Computed values

When Os_i in diamond cubic silicon [Fd-3m] (charge +1, spin 1/2, about D2d symmetry, nucleus: Si with 4 Si at 2.36 to 2.38 Å and 1 Os at 2.75 Å, 2.75 Å from the atom with the most spin, mean of 2 alike) is calculated with r2SCAN on HSE06 geometries (remark: sensitive to the k-mesh; rough, as it's sensitive to the k-mesh; the isotropic part lacks core polarization), the ²⁹Si a_iso is 8.95 MHz and the silicon-29 dipolar hyperfine coupling constant (A∥ − A_iso)/2 is -1.23 MHz.